Computed values

When AlH2(acac)* → AlH2* + acac* on the Al-terminated Ni2Al3(10-11) surface (acac: acetylacetonate) is calculated with harmonic transition-state theory on RPBE//rev-vdW-DF2 (remark: a bond is so stretched that an adsorbate may be little more than its pieces; the saddle has no imaginary mode on a rigid slab; the barrier may be far too high, as the path may not begin at the reactant's lowest pose), the log10 of the forward rate constant in s⁻¹ (200 °C) is 3.4, the log10 of the forward rate constant in s⁻¹ (300 °C) is 5.1 and the log10 of the forward rate constant in s⁻¹ (400 °C) is 6.3. We ran r2SCAN+rVV10//rev-vdW-DF2 on conversion of the ring species cyclo[C(CHO)CHCHCHCH]* to cyclo[C(CO)CHCHCHCH]* with release of H* onto Pt(111) (remark: not checked against measurements) and found that its reaction energy (each species adsorbed separately) is -0.48 eV. We ran r2SCAN+rVV10 on a bilayer of α-In2Se3-type In2Te3 (fourfold side down) on α-In2Se3-type In2Te3 (fourfold side up) sliding from AcBbA BcCaB to AcBbA CaAbC stacking (sites lettered from the bottom, anions in capitals) (remark: not checked against measurements) and found that its magnitude of the electrostatic potential step across a lone α-In2Se3-type In2Te3 layer on this lattice is 1.005 V, its 2D elastic constant C11 of one layer is 62.7 N/m and its 2D elastic constant C12 of one layer is 24.2 N/m. We ran r²SCAN on cleavage fracture on a (100) plane decorated with Ru_Cu substitutional defects in Cu in Fm-3m, No. 225 (1 Ru per 4 primitive in-plane unit cells (planar density 3.92 × 10¹⁴ cm⁻²), electrically neutral cell, fracture plane between layers initially 1.79 Å apart) (remark: not checked against measurements) and found that its change in the rigid work of separation per Ru atom (from the pure crystal's) is 0.53 eV, its peak traction (in rigid separation) is 26.1 GPa and its relative change in the peak traction (from the pure crystal's) is 10.9 %. We ran r²SCAN on O at a vacancy of Si near Si on Ti's site in titanium silicide (Ti5Si3) in P63/mcm, No. 193 (substituting one 4d Ti atom) (remark: probably only metastable against splitting into two defects) and found that its relaxation volume (192-site supercell) is -7.5 Å³ and its distance from the defect atom to the nearest Ti atom is 1.95 Å. When Li_Zn-Sn_Ga in indium gallium zinc oxide (InGaZnO4) in P2/m, No. 10 (Ga and Zn ordered in rows, charge +1, spin 1/2, about C1 symmetry, nucleus: Zn with 4 O at 1.92 to 1.97 Å, 2.57 Å from the atom with the most spin) is calculated with DD-PBE0 on HSE06 geometries (remark: the isotropic part lacks core polarization), the isotropic ⁶⁷Zn hyperfine coupling a is -14.6 MHz and the axial ⁶⁷Zn hyperfine coupling b (A∥ = a + 2b) is 1.65 MHz. We ran PBEsol + non-self-consistent spin-orbit coupling on rescaled r2SCAN geometries on a free-standing 0.82 nm diameter [100] nanowire of HfSi2 in Cmcm (12 atoms per repeat, as Hf4Si8) (remark: partly reconstructed from the ideal cut) and found that its density of states at the Fermi level is 0.715 states/(eV atom). We ran r²SCAN on Hf interstitial in a-Ru80P20 (initially placed in the largest voids and relaxed, averaged over sites) (remark: this method missed its lab check; a learned potential made the glass; other atoms move most in some hops; single hops understate the barrier to diffusion) and found that its barrier of the easiest single hop is 1.94 eV. We ran r²SCAN on F at a vacancy trap on the C sublattice of vanadium carbide (VC) in Fm-3m, No. 225 (F with 6 V and 12 C neighbors) (remark: run without spin, though r2SCAN would give the crystal moments) and found that its vibrational energy ħω of F in the fixed host (lowest of three modes) is 31 meV, its vibrational energy ħω of F in the fixed host (middle of three modes) is 31 meV and its vibrational energy ħω of F in the fixed host (highest of three modes) is 31 meV. We ran PBEsol ΔSCF on r2SCAN+rVV10 geometries on a Cl atom (bonded to Si of the surface) of reacted PCl3 (split into Cl2P (on Si) and Cl (on Si)) on Si(100)-(2×1):H,OH with one of each on every dimer and all OH along the same edge of the row (surface coverage 0.85 nm⁻²) (remark: its lab check passed, but had no case like this; the surface is metastable, as it has a lower form; other products may be lower) and found that its core-level Cl 2p3/2 binding energy (from the vacuum level of the adsorbate-free surface, calibrated to one measured line) is 203.83 eV. When near-interfacial H_i defect in an a-La2O3/a-HfO2 stack (depth of 2.6 Å in amorphous HfO2 from interface 1, 1 O neighbor(s) in charge state +1, 1 Hf and 2 La neighbor(s) in charge state -1) is calculated with HSE (remark: one site in one model; not converged with the cell's size; its depth differs with its charge; this method missed its lab check; includes rebonding), the mass-weighted displacement ΔQ between the charge states (+1/-1) is 14.5 amu^½ Å. When the dissociation of adsorbed CH3CC into adsorbed CH2CC and H on the Co/Si-terminated CoSi2(110) surface is calculated with harmonic transition-state theory on RPBE//rev-vdW-DF2, the log10 of the forward rate constant in s⁻¹ (200 °C) is -1.3, the log10 of the forward rate constant in s⁻¹ (300 °C) is 1.1, the log10 of the forward rate constant in s⁻¹ (400 °C) is 2.7 and the log10 of the backward rate constant in s⁻¹ (300 °C, per site at unit coverages) is 4.6. When Li on Al's site in wurtzite AlN in P63mc (net spin 2 μB at charge 0 and 1 μB at charge -1) is calculated with r²SCAN (remark: the carrier changes its orbital on the way; from an extrapolated curve; such barriers missed their lab check, and real ones can be far lower), the classical capture barrier from the configuration-coordinate curves (hole capture at charge -1) is 0.02 eV. When vacancy-mediated gallium diffusion in iridium silicide (IrSi) in Pnma, No. 62 (substitutional on the Si site, paired with a Si vacancy, b < a < c setting, chemical potentials limited by the elemental phases or spontaneous vacancy formation, competing compounds neglected) is calculated with optB86b-vdW on r2SCAN geometries (remark: the same calculation in r2SCAN missed its lab check; diffusion in real samples may be far faster), the activation energy of diffusion with equilibrium vacancies (Ir-rich) is 3.18 eV and the activation energy of diffusion with equilibrium vacancies (Si-rich) is 4.48 eV. We ran HSE on Be_B-N_B in h-BN in P63/mmc, No. 194 (at the measured lattice, charge 0, spin 1/2, about Cs symmetry, nucleus: N with 1 N at 1.40 Å and 2 B at 1.46 to 1.51 Å, 1.4 Å from the atom with the most spin) and found that its principal ¹⁴N hyperfine value (smallest in size) is -5.12 MHz, its principal ¹⁴N hyperfine value (middle in size) is -5.53 MHz, its principal ¹⁴N hyperfine value (largest in size) is 9.40 MHz and its core-polarization part of the isotropic ¹⁴N hyperfine coupling is -3.80 MHz. When Rh_Zr in rock-salt ZrN in Fm-3m, No. 225 is calculated with RPBE (remark: not checked against measurements), the lowest principal value of the elastic dipole (positive if it expands the crystal) is 2.3 eV, the middle principal value of the elastic dipole (positive if it expands the crystal) is 2.3 eV and the highest principal value of the elastic dipole (positive if it expands the crystal) is 8.0 eV. We ran rev-vdW-DF2 on RhF6 on Rh(111) with 6.0 preadsorbed NH per nm² (in-plane cell area 1.01 nm²) (remark: the layer rearranges into a higher form than its reference, and a lower one may exist) and found that its net Bader charge on the adsorbate is -1.59 e, its work function change on adsorption is 3.02 eV and its highest harmonic wavenumber of the adsorbate is 600 cm-1. When the band of the torsion of OH bonded to Si (one mode per cell) at the reacting site before the step O-MoCl4* + SiH4 → O-MoHCl3* + SiH3Cl (earlier: MoCl5 binds at O-H and loses Cl as HCl) on hydroxylated (101) face of α-cristobalite SiO2 with 4.9 OH nm⁻² present as single silanols (in-plane cell area of 1.6 nm²) is calculated with GGA-PBEsol (remark: not checked against measurements), the infrared intensity (per cell, field normal to the surface) is 7.2 km/mol. When the ligand transfer F* + BCl3 → Cl* + BFCl2, which hands Cl to a top Ga atom (originally bonded to 5 F; already with 2 Cl in place of as many F) on GaF3(01-12) at its fivefold site (2.01 nm² cell) is calculated with ωB97M-V//r2SCAN+rVV10 (remark: not checked against measurements; other bonds change too), the reaction energy (from the separated reactants to the separated products) is -0.20 eV, the reaction energy (from the separated reactants to the adsorbed products, before desorption) is -1.02 eV and the desorption energy of the gaseous product is 0.82 eV. When cubic ZnS (F-43m) doped with Cl on 6.25% of the S sites (1.6×10²¹ cm⁻³) (periodic dopants in charge state q = 0, undoped lattice parameters from r2SCAN, w/o SOC) is calculated with LAK on r2SCAN geometries (remark: not checked against measurements), the spectral weight kept by the unfolded band (at the Fermi surface) is 67 %, the share of the band on Cl (at the Fermi surface) is 6.5 % and the share of the band on the replaced atom before doping (at the Fermi surface) is 3.3 %. We ran HSE06 on r2SCAN geometries on a Ga atom (bonded to 4 O at 1.82 to 1.88 Å) (the higher in coupling of 2 such) in amorphous In-Ga-Zn oxide (In:Ga:Zn = 1:2:1) (defect-free, quenched sample 7) (remark: such values missed their lab check; a learned potential made the glass) and found that its quadrupole coupling C_Q of ⁷¹Ga is 19.2 MHz. We ran transition-state theory with Eckart tunneling on PBE0-D3(BJ)//ωB97X-D3(BJ) on the gas-phase protolysis Ru(Me-amd)2(CO)2 + CH3OH → Ru(Me-amd)(CH3O)(CO)2 + HMe-amd (HMe-amd: N,N'-dimethylacetamidine, Me-amd: N,N'-dimethylacetamidinate) (remark: the same calculation in ωB97M-V missed its lab check on rates) and found that its log10 of the rate constant in cm³ molecule⁻¹ s⁻¹ (100 °C, high-pressure limit) is -23.1, its log10 of the rate constant in cm³ molecule⁻¹ s⁻¹ (200 °C, high-pressure limit) is -19.7, its log10 of the rate constant in cm³ molecule⁻¹ s⁻¹ (300 °C, high-pressure limit) is -18.3 and its log10 of the rate constant in cm³ molecule⁻¹ s⁻¹ (400 °C, high-pressure limit) is -17.7. We ran LAK on r2SCAN geometries on an O atom (bonded to 1 In, 1 Ga and 1 Zn; 3.91 Å from the defect) at interstitial H (charge -1; as a hydroxyl; nearest metals Ga at 2.3 Å, Zn at 2.6 Å, In at 2.7 Å, Ga at 2.8 Å and In at 2.8 Å) in In-Ga-Zn oxide (amorphous, 3:1:2 metal atomic ratio) (remark: such values missed their lab check; a learned potential made the glass; it may ionize in a larger cell; metals trap two of the electrons, and in HSE06 such forms are almost never as stable as charge +1) and found that its quadrupole coupling C_Q of ¹⁷O is -3.33 MHz. We ran HSE06+D3(BJ) on V_Mo near the a-SiO2/1L-MoS2 interface (3.1 Å into monolayer MoS2 from interface 1, site bonded to 6 S) (remark: one site in one model; includes a wider rearrangement of the stack; the carrier is trapped on other atoms nearby; not converged with the cell's size; a broken-symmetry spin state; this method missed its lab check) and found that its effective correlation energy U (charge -2) is 1.12 eV.